Simulation summary

NbRu5Si4 (space group P4/mmm) by PET-OMat-S (machine-learned potential) → bulk modulus 236 GPa
La2MnPd3P4 (space group P-4m2) by DFT-PBEsol (remark: not the ground state) → bulk modulus 124 GPa